Formula	Space group	System	Theory	Remark	Result
AlIn3As4	P3m1	+1.5% biaxial strain in the (0001) plane	LDA	-	E(ε) − E(0) 4.757 meV atom⁻¹; average in-plane stress (tensile positive) 1.911 GPa
Cd5S3Te2	I-4m2	-2.25% uniaxial strain along [001]	rev-vdW-DF2	-	E(ε) − E(0) 0.882 meV atom⁻¹; uniaxial stress (tension positive) -0.423 GPa
chalcopyrite AgInS2	I-42d	-4.5% biaxial strain in the (001) plane	LDA	-	E(ε) − E(0) 16.23 meV atom⁻¹; average in-plane stress (tensile positive) -2.510 GPa
wurtzite indium nitride	-	+3% shear strain between [1-100] and [0001]	vdW-DF3-opt1	-	E(ε) − E(0) 2.012 meV atom⁻¹; shear stress 1.391 GPa
CoMgGe	P4/nmm	+1.5% biaxial strain in the (001) plane	PET-OMAD-S (machine-learned potential)	-	E(ε) − E(0) 3.847 meV atom⁻¹; average in-plane stress (tensile positive) 2.729 GPa
GaIn3P2Sb2	C2	+3% biaxial strain in the (100) plane	r²SCAN	-	E(ε) − E(0) 12.45 meV atom⁻¹; average in-plane stress (tensile positive) 2.256 GPa
barium calcium tantalate (Ba3CaTa2O9)	P-3m1	+3% shear strain between [1-100] and [11-20]	PBEsol	-	E(ε) − E(0) 3.278 meV atom⁻¹; shear stress 2.420 GPa
Bi2SnSe2Te2	R3m	-1.6% biaxial strain in the (0001) plane	vdW-DF-cx	-	E(ε) − E(0) 3.530 meV atom⁻¹; average in-plane stress (tensile positive) -1.117 GPa
GeSi7	P-4m2	-3% uniaxial strain along [001]	GFN1-xTB (tight binding)	-	E(ε) − E(0) 5.244 meV atom⁻¹; uniaxial stress (tension positive) -2.437 GPa
Mg2Cd4S3Se3	P3m1	+1% biaxial strain in the (0001) plane	PBEsol	-	E(ε) − E(0) 1.350 meV atom⁻¹; average in-plane stress (tensile positive) 0.837 GPa
AgLi2LaP2	P-3m1	+1.5% uniaxial strain along [0001]	PET-MAD-S 1.6 (machine-learned potential)	-	E(ε) − E(0) 1.352 meV atom⁻¹; uniaxial stress (tension positive) 1.566 GPa
cubic perovskite cesium calcium bromide	-	+1% uniaxial strain along [001], other dimensions held	r²SCAN	-	E(ε) − E(0) 0.462 meV atom⁻¹; uniaxial stress (tension positive) 0.473 GPa
AlGa3N2P2	Cm	+1.5% uniaxial strain along [010]	PBEsol	-	E(ε) − E(0) 1.949 meV atom⁻¹; uniaxial stress (tension positive) 2.725 GPa
VCoSi	F-43m	+2.4% biaxial strain in the (001) plane, other dimensions held	PET-OMat-S (machine-learned potential)	-	E(ε) − E(0) 19.68 meV atom⁻¹; average in-plane stress (tensile positive) 9.390 GPa
SnPd5	C2/m	+1.5% biaxial strain in the (010) plane	PET-OMat-S (machine-learned potential)	-	E(ε) − E(0) 2.685 meV atom⁻¹; average in-plane stress (tensile positive) 1.731 GPa
CdZn3Se2Te2	R3m	+2.25% uniaxial strain along [11-20]	WC	-	E(ε) − E(0) 2.015 meV atom⁻¹; uniaxial stress (tension positive) 1.061 GPa
zinc silicon nitride (ZnSiN2)	R3m	+4.5% shear strain between [1-100] and [0001]	PBEsol	-	E(ε) − E(0) 4.969 meV atom⁻¹; shear stress 3.361 GPa
hexagonal boron nitride	-	-0.75% uniaxial strain along [1-100]	GFN1-xTB (tight binding)	-	E(ε) − E(0) 1.262 meV atom⁻¹; uniaxial stress (tension positive) -5.796 GPa
MgSn3O4	Amm2	+1.5% shear strain between [010] and [100]	r²SCAN+rVV10	-	E(ε) − E(0) 1.116 meV atom⁻¹; shear stress 1.395 GPa
BC8 silicon	-	-3% biaxial strain in the (001) plane, other dimensions held	GAM	-	E(ε) − E(0) 24.47 meV atom⁻¹; average in-plane stress (tensile positive) -7.097 GPa
strontium peroxide (SrO2)	C2/c	-1.5% biaxial strain in the (001) plane	PET-OMat-S (machine-learned potential)	-	E(ε) − E(0) 2.714 meV atom⁻¹; average in-plane stress (tensile positive) -1.860 GPa
K4SiGeP4	I222	+1% uniaxial strain along [001]	PET-MAD-S 1.6+D3(BJ) (machine-learned potential)	-	E(ε) − E(0) 0.418 meV atom⁻¹; uniaxial stress (tension positive) 0.473 GPa
Sn3Ge8Si	P3m1	+6.75% shear strain between [11-20] and [0001]	PBEsol	-	E(ε) − E(0) 10.43 meV atom⁻¹; shear stress 1.865 GPa
AgPdO2	Pmmm	+2% biaxial strain in the (001) plane	MACE-MPA-0 (machine-learned potential)	-	E(ε) − E(0) 4.959 meV atom⁻¹; average in-plane stress (tensile positive) 2.846 GPa
delafossite CuLaO2	R-3m	+1.2% biaxial strain in the (0001) plane	r²SCAN+D3(BJ)-ATM+SOC	-	E(ε) − E(0) 2.737 meV atom⁻¹; average in-plane stress (tensile positive) 2.012 GPa
HfSSe	P3m1	-2% biaxial strain in the (0001) plane	r²SCAN+D3(BJ)	-	E(ε) − E(0) 10.04 meV atom⁻¹; average in-plane stress (tensile positive) -3.503 GPa
CuAl2-type In2Ag	-	-4.5% biaxial strain in the (110) plane	HSE06	doubtful	E(ε) − E(0) 22.00 meV atom⁻¹
orthorhombic BaSi2	Pnma	+1% uniaxial strain along [001]	PBEsol	-	E(ε) − E(0) 0.444 meV atom⁻¹; uniaxial stress (tension positive) 0.511 GPa
Al2NaS3I	Cm	-1.5% biaxial strain in the (001) plane	r²SCAN+rVV10	-	E(ε) − E(0) 2.693 meV atom⁻¹; average in-plane stress (tensile positive) -1.132 GPa
SrBiAsO6	P312	-2.4% biaxial strain in the (0001) plane	BLYP	-	E(ε) − E(0) 13.87 meV atom⁻¹; average in-plane stress (tensile positive) -5.974 GPa
moganite (silica)	C2/c	+1.5% biaxial strain in the (010) plane, other dimensions held	r²SCAN	-	E(ε) − E(0) 1.570 meV atom⁻¹; average in-plane stress (tensile positive) 1.282 GPa
aluminum sulfide (Al2S3)	C2/m	-1% biaxial strain in the (001) plane	MACE-MPA-0+D3(BJ) (machine-learned potential)	-	E(ε) − E(0) 1.749 meV atom⁻¹; average in-plane stress (tensile positive) -1.306 GPa